Simulation summary

| crystal | space group | system | functional | result |
|---|---|---|---|---|
| Ba3Al2Si2 | Immm | (010) surface, 12.5 Å film | GGA-PBEsol | average nearest-neighbour interatomic distance 2.896 angstrom; distance between the top and bottom atomic planes of the slab 10.10 angstrom; minimum atomic pair distance r_min 2.499 angstrom |
| moncheite (platinum ditelluride) | - | (11-20) facet, film 6.1 angstroms in thickness | DFT-LDA | average nearest-neighbour interatomic distance 2.590 angstrom; distance between the top and bottom atomic planes of the slab 3.877 angstrom; minimum atomic pair distance r_min 2.564 angstrom |
| tetragonal tin monophosphide (100) surface | - | film 9.7 angstroms in thickness | GGA-PBE | average nearest-neighbour interatomic distance 2.615 angstrom; distance between the top and bottom atomic planes of the slab 7.617 angstrom; minimum atomic pair distance r_min 2.598 angstrom |
| PtNiSi2 (010) surface | Pmc21, orthorhombic | film 22.9 angstroms in thickness | DFT-LDA | average nearest-neighbour interatomic distance 2.296 angstrom; distance between the top and bottom atomic planes of the slab 21.62 angstrom; minimum atomic pair distance r_min 2.239 angstrom |
| ordered Rb0.5K0.5Re2As2 (010) surface | C2/m, monoclinic | film 4.0 angstroms in thickness | DFT-LDA | average nearest-neighbour interatomic distance 2.623 angstrom; distance between the top and bottom atomic planes of the slab 3.242 angstrom; minimum atomic pair distance r_min 2.377 angstrom |
| GeAsSe | Pnna, orthorhombic | 2D sheet, 1L nanosheet | PBE+D3(BJ) | average nearest-neighbour interatomic distance 2.411 angstrom; distance between the outermost atomic planes 3.437 angstrom; lattice parameter along the a axis 5.037 angstrom; b-axis lattice constant 10.25 angstrom |
| ordered Sc0.75Al0.25N (11-20) surface | R-3m, rhombohedral | film 7.8 angstroms in thickness | GGA-PBE | average nearest-neighbour interatomic distance 2.081 angstrom; distance between the top and bottom atomic planes of the slab 6.258 angstrom; minimum atomic pair distance r_min 1.941 angstrom |
| ordered Cd0.4Zn0.6S0.8Se0.2 (11-20) surface | R3m, rhombohedral | film 4.0 angstroms in thickness | GGA-PBE | average nearest-neighbour interatomic distance 2.345 angstrom; distance between the top and bottom atomic planes of the slab 2.607 angstrom; minimum atomic pair distance r_min 2.265 angstrom |
| 1T-SnSSe | - | 2D sheet, thickness of 4 layers | PBE+D3(BJ) | average nearest-neighbour interatomic distance 2.642 angstrom; distance between the outermost atomic planes 20.88 angstrom; mean interlayer spacing ⟨d⟩ 5.932 angstrom |
| FeB-type titanium monosilicide (001) surface | Pnma, orthorhombic | film 9.9 angstroms in thickness | GGA-PBEsol | average nearest-neighbour interatomic distance 2.452 angstrom; distance between the top and bottom atomic planes of the slab 9.139 angstrom; minimum atomic pair distance r_min 2.371 angstrom |
| TiNbCu2 (100) surface | P2/m, monoclinic | film 14.4 angstroms in thickness | GGA-PBEsol | average nearest-neighbour interatomic distance 2.614 angstrom; distance between the top and bottom atomic planes of the slab 12.52 angstrom; minimum atomic pair distance r_min 2.553 angstrom |
| cubic sodium selenoantimonate (001) surface | I-43m, cubic | film 7.4 angstroms in thickness | GGA-PBEsol | average nearest-neighbour interatomic distance 2.678 angstrom; distance between the top and bottom atomic planes of the slab 6.742 angstrom; minimum atomic pair distance r_min 2.479 angstrom |
| alpha-tin monoxide | - | 2D sheet, thickness of 4 layers | rev-vdW-DF2 | average nearest-neighbour interatomic distance 2.245 angstrom; distance between the outermost atomic planes 16.99 angstrom; mean interlayer spacing ⟨d⟩ 4.880 angstrom |
| rock salt cadmium sulphide (001) surface | - | film 13.6 angstroms in thickness | GGA-PBEsol | average nearest-neighbour interatomic distance 2.659 angstrom; distance between the top and bottom atomic planes of the slab 10.90 angstrom; minimum atomic pair distance r_min 2.608 angstrom |
| HfSn2 | - | (0001) thin film, ≈13 Å thick, Sn → In substitution at the outermost Sn sites | GGA-PBEsol | average nearest-neighbour interatomic distance 2.941 angstrom; distance between the outermost atomic planes 10.37 angstrom; nearest-neighbour distance from a substitution site to the rest of the slab 3.052 angstrom |
| HfTa2C3 | I4/mmm | (110) surface, 6.7 Å film | GGA-PBEsol | average nearest-neighbour interatomic distance 2.166 angstrom; distance between the top and bottom atomic planes of the slab 4.619 angstrom; minimum atomic pair distance r_min 2.073 angstrom |